Compound, Symmetry, System, Functional, Remark, Result
orthorhombic Ta3NaN5, Cmcm, n-type carriers, r²SCAN + spin-orbit coupling, "The undoped crystal's own electrons and holes change the coefficient by 10 μV/K or more up to 10²¹ per cm³ at 300 K, up to 10²¹ at 600 K and up to 10²¹ at 900 K, and the second set's often at heavier doping and lower temperature too. Those values, of which some even have their sign reversed, hang on the overlap, and on giving electrons and holes the same relaxation time. r2SCAN can close a real gap. HSE06 gives these bands no gap", S at carrier concentration 1e+20 cm⁻³ and T = 900 K 9 uV/K
C16H20Fe4MoN4O20, I-42m, -, HSE06, -, calculated band gap E_g 0.44 eV
monoclinic SnZn2Ni8, C2/m, -, r²SCAN + spin-orbit coupling, -, magnetocrystalline anisotropy constant 0.38 MJ/m³; anisotropy energy E_ani 0.038 meV per magnetic atom; magnetic anisotropy field H_K 4.6 T; magnetic hardness parameter 3.34; theoretical limit of the magnetic energy product (BH)_max 9 kJ/m³
monoclinic BiBa2SbO6, C2/m, tungsten atom occupying an antimony lattice site, r²SCAN with HSE06 band edges, further charges may be stable, "zero-phonon line energy E_ZPL for capture of a hole by the defect with charge 0 2.22 eV; reorganization energy for hole capture by the q = 0 defect 0.86 eV; avg. phonon energy (h⁺ capture at q = 0) 78 meV; lower-bound Huang-Rhys factor for capture of a hole by the defect with charge 0 11.0; classical barrier for nonradiative hole capture in charge state 0 0.54 eV; free-to-bound emission peak (radiative hole capture, initial q = 0) 1.36 eV"